Al1 Cu1 Hg2 Te4 in Pmn2<sub>1</sub>, Cu antisite on the Hg site (Cu<sub>Hg</sub>) | DFT-HSE06 | (0/-1) charge transition level above the VBM 0.03 eV | (0/-1) charge transition level below the CBM 0.98 eV
double perovskite Ca<sub>2</sub>ScSbO<sub>6</sub>, substitutional W impurity at the Sb site (W<sub>Sb</sub>) | r2SCAN with HSE06 band edges (remark: further charges may be stable) | (+1/0) charge transition level above the VBM 4.33 eV | (+1/0) charge transition level below the CBM 1.45 eV